Calculated properties

[DFT (PBEsol)] monoclinic (P21/c) HfO2 where Gd and Si occupy 12.5% and 6.25% of the cation sites and compensating vacancies occupy 3.12% of the O sites, stress-free, one quasi-random Hf26Gd4Si2O62 cell (remark: not checked against measurements; the polar phase is strongly distorted): energy referenced to the polar Pca21 structure = -19.0 meV per formula unit
[HSE06 on r²SCAN+rVV10 geometries] tetragonal (P42/nmc) Hf0.75Zr0.25O2 with Ga on 12.5% of the cation sites and compensating vacancies on 3.12% of the O sites, stress-free, one quasi-random Hf21Zr7Ga4O62 cell (remark: the same calculation in r2SCAN+rVV10 missed its lab check; the tetragonal cell is distorted, and is tetragonal only on average): energy referenced to the polar Pca21 structure = -27.2 meV per formula unit
[DFT (PBEsol)] Si/Ce co-substituted ZrO2 (monoclinic, P21/c) with cation fractions of 6.25% and 6.25%, respectively, stress-free, one quasi-random Zr28Si2Ce2O64 cell (remark: not checked against measurements; the monoclinic phase is strongly distorted): energy referenced to the polar Pca21 structure = -55.9 meV per formula unit
[HSE06 on r²SCAN+rVV10 geometries] Ba,W co-doped antipolar orthorhombic Pbca HfO2 with 6.25% Ba and 6.25% W on the cation sites, stress-free, one quasi-random Hf28Ba2W2O64 cell (remark: not checked against measurements): energy referenced to the polar Pca21 structure = -5.4 meV per formula unit
[DFT (r2SCAN)] tetragonal (P42/nmc) HfO2 with Y on 6.25% of the cation sites and V on 6.25% of the cation sites, stress-free, one quasi-random Hf28Y2V2O64 cell (remark: the same calculation in r2SCAN+rVV10 missed its lab check; the tetragonal cell is distorted, and is tetragonal only on average): energy referenced to the polar Pca21 structure = -9.7 meV per formula unit
[DFT (PBEsol)] HfO2 + 6.25 at.% Ho (cation basis), orthorhombic Pbca, antipolar, with 1.56% of O sites empty to balance the dopant charge, stress-free, one quasi-random Hf30Ho2O63 cell (remark: not checked against measurements): energy referenced to the polar Pca21 structure = -11.0 meV per formula unit
[DFT (PBEsol)] non-polar orthorhombic (Pbcn) Hf0.5Zr0.5O2 with Sc on 9.38% of the cation sites and V on 9.38% of the cation sites, stress-free, one quasi-random Hf13Zr13Sc3V3O64 cell (remark: not checked against measurements): energy referenced to the polar Pca21 structure = 41.8 meV per formula unit
[DFT-LDA] Hf0.25Zr0.75O2 + 6.25 at.% Gd (cation basis), orthorhombic Pbca, antipolar, with 1.56% of O sites empty to balance the dopant charge, stress-free, one quasi-random Zr23Hf7Gd2O63 cell (remark: not checked against measurements): energy referenced to the polar Pca21 structure = -10.1 meV per formula unit
[DFT (r2SCAN)] P42/nmc tetragonal HfO2:(La,H), La on 6.25% of cation sites, H on 3.12% of anion sites, stress-free, one quasi-random Hf30La2O62H2 cell (remark: the same calculation in r2SCAN+rVV10 missed its lab check; the tetragonal cell is distorted, and is tetragonal only on average): energy referenced to the polar Pca21 structure = 64.5 meV per formula unit
[DFT (r2SCAN)] monoclinic Hf0.5Zr0.5O2, space group P21/c, doped with thulium (18.8% of cation sites) and containing 4.69% compensating oxygen vacancies, stress-free, one quasi-random Hf13Zr13Tm6O61 cell (remark: not checked against measurements; the polar phase is strongly distorted): energy referenced to the polar Pca21 structure = -27.1 meV per formula unit
[DFT-LDA] t-Hf0.75Zr0.25O2:La (P42/nmc) with 12.5% La on the cation sublattice and 3.12% charge-compensating V_O on the O sublattice, stress-free, one quasi-random Hf21Zr7La4O62 cell (remark: the same calculation in r2SCAN+rVV10 missed its lab check; the tetragonal cell is distorted, and is tetragonal only on average; nearer to cubic than to tetragonal): energy referenced to the polar Pca21 structure = -34.0 meV per formula unit
[HSE06 on r²SCAN+rVV10 geometries] tetragonal (P42/nmc) HfO2 with Y on 3.12% of the cation sites and V on 3.12% of the cation sites, stress-free, one quasi-random Hf30YVO64 cell (remark: the same calculation in r2SCAN+rVV10 missed its lab check; the tetragonal cell is distorted, and is tetragonal only on average): energy referenced to the polar Pca21 structure = 26.1 meV per formula unit
[DFT (PBEsol)] antipolar orthorhombic (Pbca) HfO2 with Ba on 6.25% of the cation sites and Nb on 12.5% of the cation sites, stress-free, one quasi-random Hf26Nb4Ba2O64 cell (remark: not checked against measurements): energy referenced to the polar Pca21 structure = -18.1 meV per formula unit
[HSE06 on r²SCAN+rVV10 geometries] HfO2:Al,Si (Pbcn, cation fractions 12.5% Al and 6.25% Si, compensating V_O on 3.12% of O sites), stress-free, one quasi-random Hf26Al4Si2O62 cell (remark: not checked against measurements): energy referenced to the polar Pca21 structure = -56.6 meV per formula unit
[DFT (r2SCAN)] La/Mo co-substituted Hf0.5Zr0.5O2 (monoclinic, P21/c) with cation fractions of 12.5% and 6.25%, respectively, stress-free, one quasi-random Hf13Zr13La4Mo2O64 cell (remark: not checked against measurements; the monoclinic phase is strongly distorted): energy referenced to the polar Pca21 structure = -33.9 meV per formula unit
[HSE06 on r²SCAN+rVV10 geometries] Sr,W co-doped antipolar orthorhombic Pbca HfO2 with 3.12% Sr and 3.12% W on the cation sites, stress-free, one quasi-random Hf30SrWO64 cell (remark: not checked against measurements): energy referenced to the polar Pca21 structure = -13.3 meV per formula unit
[DFT-LDA] Mg,Nb co-doped antipolar orthorhombic Pbca Hf0.5Zr0.5O2 with 6.25% Mg and 12.5% Nb on the cation sites, stress-free, one quasi-random Hf13Zr13Nb4Mg2O64 cell (remark: not checked against measurements): energy referenced to the polar Pca21 structure = -11.7 meV per formula unit
[DFT (PBEsol)] Mg/Ta co-substituted Hf0.5Zr0.5O2 (monoclinic, P21/c) with cation fractions of 6.25% and 12.5%, respectively, stress-free, one quasi-random Hf13Zr13Ta4Mg2O64 cell (remark: not checked against measurements): energy referenced to the polar Pca21 structure = -67.5 meV per formula unit
[r²SCAN+rVV10] antipolar orthorhombic (Pbca) HfO2 with Ba on 3.12% of the cation sites and Ta on 6.25% of the cation sites, stress-free, one quasi-random Hf29Ta2BaO64 cell (remark: not checked against measurements): energy referenced to the polar Pca21 structure = -20.4 meV per formula unit